First-principles data

According to r²SCAN, intermetallic Y2CuAl8 (P4/mmm) has a reflectivity at 450 nm of 63 %, a reflectivity at 550 nm of 60 %, a reflectivity at 633 nm of 55 % and a reflectivity at 650 nm of 55 %.

At the r²SCAN level, palladium gold antimonide (PdAuSb4) (P2_1/c) shows a Sb 5p electron count per atom (filled states) of 3.3 and an occupied Sb 5p band center relative to the Fermi level of -3.30 eV.

According to r²SCAN, CaAuInAl (Cmc21) has a real part of the dielectric function at 633 nm of -0.86 and an ε_2 at 633 nm of 22.

At the r²SCAN level, V3Ru4Cu (R-3m) shows a reflectivity at 450 nm of 65 %, a reflectivity at 550 nm of 66 %, a reflectivity at 633 nm of 65 % and a reflectivity at 650 nm of 65 %.

According to r²SCAN, intermetallic PdCu2Zn (I-4m2) has a volume-normalized absorption cross section of a small nanosphere in water (400–700 nm) of 24 μm²/μm³ and a volume-normalized absorption cross section of a small nanosphere in water (700–1350 nm) of 3.7 μm²/μm³.

At the HSE06 level, C12H11CuIN3O (P-1) shows a theoretical electronic band gap of 2.82 eV.

At the r²SCAN level, barium gold phosphide (BaAu2P4) (Fddd) shows an effective mass of electrons along the crystallographic b axis of 0.31 m_e, a m_e*[100] of 0.41 m_e and an electron effective mass along c of 0.60 m_e.

According to r²SCAN, intermetallic CoIr (I4_1/amd) has a theoretical band gap with SOC of 0.00 eV.

At the r2SCAN+rVV10 level, C15H13ClNO2PSe (P-1) shows an E_f of -0.17 eV/atom.

At the r²SCAN level, BaCaAu2 (P4/mmm) shows an unscreened Drude plasma energy of 4.83 eV, a lowest volume plasmon energy E_p of 10.07 eV, a plasmonic FOM (−Re ε/Im ε) at 633 nm of 0.64, a solar absorptivity of the opaque material of 41 %, a visible transmittance T_vis at a film thickness of 10 nm of 63 % and a bandwidth of hyperbolic dispersion of 0.00 eV.

According to r2SCAN + SOC, Sn2(PO4)2(SO4) (Cc) has a r2SCAN gap with SOC of 4.10 eV.

According to r²SCAN, yttrium ruthenium zinc carbide (YRu2Zn2C) (P4/mmm) has a C 2p electron count per atom (filled states) of 3.2 and an occupied C 2p band center relative to the Fermi level of -4.67 eV.